Simulation summary

formula  system  method  remark  result
a-InGaZnO4 (6.9 OH/nm²)  band of the O-H stretch of weakly hydrogen-bonded OH bonded to Ga and In (one mode per cell) at the reacting site after the step O-H* + O-Si(SiCl3)Cl2* → (O)2Si(SiCl3)Cl* + HCl (earlier: Si2Cl6 binds at O-H and loses Cl as HCl; SiCl3 = trichlorosilyl), 1.2 nm² supercell  r²SCAN+rVV10  one small patch, and a learned potential made the glass; the product may have lower forms  mean length of the bonds involved in the stretch 0.968 Å; longitudinal Cartesian force constant between the bonded atoms 47.3 eV/Å²; length of the H···Cl hydrogen bond 2.58 Å
Si(100)-(2×1), with one NH2 and one H on each dimer, and every NH2 on the same side of the row  band of the C-H stretch of CH2 bonded to C and N (the higher in wavenumber of 2 such; 3 modes per cell) at the reacting site after the step N-H* + Hf(NEtMe)4 → N-Hf(NEtMe)3* + HNEtMe, 1.2 nm² cell  DFT-PBEsol  the product may have lower forms  mean length of the bonds involved in the stretch 1.109 Å
clean Rh(111) surface  band of the symmetric Rh-F stretch of F bonded to three Rh (one mode per cell) at the reacting site after the step MoF6 → MoF5* + F*, 1.0 nm² supercell  r²SCAN+rVV10  the product may have lower forms  mean length of the bonds involved in the stretch 2.214 Å; longitudinal Cartesian force constant between the bonded atoms 2.8 eV/Å²
α-cristobalite SiO2(101) with 4.9 single silanols per nm²  band of the antisymmetric Mo-Cl stretch of Cl bonded to Mo (one mode per cell) at the reacting site before the step O-MoCl4* + N2H4 → O-MoCl3(NHNH2)* + HCl (earlier: MoCl5 binds at O-H and loses Cl as HCl), 1.6 nm² cell  r²SCAN+rVV10  -  mean length of the bonds involved in the stretch 2.246 Å; longitudinal Cartesian force constant between the bonded atoms 14.7 eV/Å²